formula	space group	case	theory	remark	result
Ga2Al2AsSb3	P3m1	neutral Ga-on-Al antisite (site 2 of 2), 32-atom cell	r2SCAN	-	average outward displacement of the defect's nearest neighbors -0.009 angstrom; max. displacement of host atoms 0.010 angstrom
HfZr4C5	C2/m	W_Zr (site 1 of 2), site fraction 1/12	MACE-MPA-0 (machine-learned potential)	-	substitution energy 1.66 eV
CsO4Br(001) slab	I4_1/amd	7.4 Å thick	PBEsol	-	calculated minimum direct energy gap 3.597 eV
BaIr8P4(110) slab	I4/m	22.0 Å thick	PET-OMat-S (machine-learned potential)	-	E_surf 1.68 J/m2
GaAlP2	C2	Hg_Al (site 2 of 3), site fraction 1/9	PBEsol	-	substitution energy 2.19 eV
Pd2In3	P-3m1	Y_Pd, 8.33% Y substitution	HSE06	-	electronic DOS in a window of about ±0.4 eV centered on the Fermi energy 0.261 states/eV per atom
MgVO3(010) slab	Cmcm	10.1 Å thick	HSE06	-	electron affinity (EA) 2.94 eV
CaAuAgIn	F-43m	(110) surface, 7.3 Å film	r2SCAN+rVV10	doubtful: it includes the strain energy of another functional's geometry	E_surf 0.86 J/m2
silver indium selenide	R-3m	As_In, site fraction 1/7	SevenNet-l3i5 (machine-learned potential)	-	substitution energy 1.09 eV
Ga5NPAs3	Cm	(010) surface, 7.6 Å film	WC	-	electron affinity (EA) 3.75 eV
Pb4AsI5	P-1	neutral V_Pb (next to 1 As and 5 I), supercell of 30 atoms	DD-RSH-CAM	-	calculated largest spacing between adjacent energy levels near the Fermi level 1.034 eV; highest spin moment of any atom 0.000 μB
SrBeSbH(11-20) slab	P3m1	4.2 Å thick	r2SCAN+D3(BJ)-ATM	-	E_surf 0.85 J/m2
L12 NbIr3	-	-	r2SCAN+SOC	doubtful: it includes the strain energy of another functional's geometry	formation energy -0.66 eV/atom
FrZnBi	-	(11-20) film, about 9 Å thick, with Sb for the outermost Bi	PBEsol	-	VBM depth below vacuum 3.50 eV
SnGe5	P2_1/m	-	HSE06	doubtful: it includes the strain energy of another functional's geometry	formation energy 0.04 eV/atom
TiCu2Al	Fm-3m	Zn substituting for Ti, 1 in 8	SG4	-	substitution energy 0.97 eV